Computed values

compound & case & theory & remark & 300 °C reverse rate constant per site at unit coverages, log10(k/s⁻¹) \\
\hline
reaction SiH2Cl2* → SiHCl2* + H* on Si-terminated NbSi2(10-12) precovered with 7.8 CH3O per nm² & supercell area of 1.53 nm² & harmonic transition-state theory on r2SCAN+rVV10//rev-vdW-DF2 & the same calculation in rev-vdW-DF2 missed its lab check on clean surfaces' barriers; the surface itself rearranges; the saddle has no imaginary mode on a rigid slab; the layer rearranges into a higher form than its reference, and a lower one may exist & 5.7 \\